We ran r2SCAN+rVV10 on the reaction Si-N + HF → Si-F + H-N of one molecule with one Si-N bond in a-Si2N2O (at one 1.75 Å bond picked as typical, with the attacked Si bonded to 4 N, and the leaving N to 3 Si at angles of 109° and 121° to the bond, with the molecule beside it, before it reacts) (remark: a learned potential made the glass) and found that its d(Si–N) between the attacked and leaving atoms is 1.75 Å, its interatomic distance from the attacked Si center to the F of the reacting molecule is 3.89 Å, its distance between the F of the molecule and the transferred H is 0.96 Å and its distance between the leaving N and the transferred H is 3.99 Å. When an ordered monolayer of the aminosilane C6H17NSi (O-H* + R-SiMe2(NMe2) → O-SiMe2R* + HNMe2, R = ethyl) on α-quartz SiO2(0001) with 9.7 geminal silanols per nm² (2.44 molecules per nm², 2 per cell) is calculated with rev-vdW-DF2, the number of adsorbate–surface bonds averaged over the molecules is 1 per molecule and the mean d(Si_mol–O_surf) is 1.70 Å. We ran PBEsol on HSE06 geometries on the (Ga_{Si}–Fe_{i}) defect complex in Si (charge 0, spin 3/2, about C3v symmetry, nucleus: Si with 4 Si at 2.34 to 2.39 Å and 1 Fe at 2.45 Å, 2.45 Å from the atom with the most spin, mean of 3 alike) (remark: the isotropic part lacks core polarization) and found that its ²⁹Si Fermi contact term is 2.10 MHz and its axial spin-dipolar term b of the ²⁹Si A-tensor (A∥ = a_iso + 2b) is 1.56 MHz. We ran r2SCAN+rVV10 on a C atom (in C6H18HfN3; bonded to 3 H and N; C-N 1.47 Å; one of 5 alike) of the adsorbed product of the step Hf(NMe2)4 → Hf(NMe2)3* + NMe2* on Mo(110) (clean surface) (coverage 0.89 per nm²) (remark: the product may have lower forms) and found that its d_min(C–H) is 1.10 Å, its distance from C to its farthest bonded H neighbor is 1.11 Å and its height above the topmost non-hydrogen atom of the adsorbate-free surface is 2.8 Å. When an O atom (bonded to Mo) of intact adsorbed MoO2Cl2 on bare RuAl(110) surface (coverage 1.00 per nm²) is calculated with PBEsol ΔSCF on r2SCAN+rVV10 geometries (remark: its lab check passed, but had no case like this; partly dissociated, with a bond stretched by over 18%; at best metastable, as a reacted form is lower), the binding energy of the O 1s photoemission line (zero at the Fermi level, calibrated using one measured line) is 530.16 eV. We ran r2SCAN+rVV10 on the reaction HCl(g) → Cl(surface) + 1/2 H2(g) on initially clean W(110) after adsorption of 4.7 Cl atoms per nm² (0.85 nm² cell) (remark: this method missed its lab check) and found that its mean ΔE_rxn from zero up to this coverage is -2.11 eV. We ran r2SCAN on HSE06 geometries on a Mo_{i} center in m-HfO2 (charge +1, spin 1/2, about C1 symmetry, nucleus: Hf with 7 O at 2.04 to 2.26 Å, 4.93 Å from the atom with the most spin) and found that its atomic spin population (Voronoi partitioning) is 0.006 electrons. We ran HSE06 on r2SCAN+rVV10 geometries on the nonpolar Pbcn phase of HfO2 with 12.5% cation-site La and 6.25% anion-site F substitution (stress-free, one quasi-random Hf28La4O60F4 cell) (remark: not checked against measurements) and found that its calculated band gap (counting any defect levels) is 6.42 eV.